First-principles data

wurtzite GaN (P63mc), P on N's site next to interstitial Be, charge +1, spin 1/2, about Cs symmetry, nucleus: Ga with 4 N at 1.94 to 2.09 Å and 1 Be at 2.40 Å, 2.4 Å from the atom with the most spin, mean of 2 alike by HSE (remark: this charge is never the stable one; the isotropic part lacks core polarization) → smallest-magnitude principal value of the ⁶⁹Ga hyperfine tensor -4.74 MHz, ⁶⁹Ga principal hyperfine coupling constant (second largest in magnitude) -5.65 MHz, ⁶⁹Ga A-tensor eigenvalue of largest magnitude 46.0 MHz
β-Ga2O3 (C2/m), Li on Ga's site next to Ti on Ga's site, charge 0, spin 1/2, on the Ga site with 4 O at a mean 1.84 Å and the Ga site with 6 O at a mean 2.00 Å, about C1 symmetry, nucleus: Ga with 4 O at 1.82 to 1.86 Å, 3.3 Å from the atom with the most spin by HSE (remark: the isotropic part lacks core polarization) → smallest-magnitude principal value of the ⁶⁹Ga hyperfine tensor -15.0 MHz, ⁶⁹Ga principal hyperfine coupling constant (second largest in magnitude) -16.3 MHz, ⁶⁹Ga A-tensor eigenvalue of largest magnitude -16.6 MHz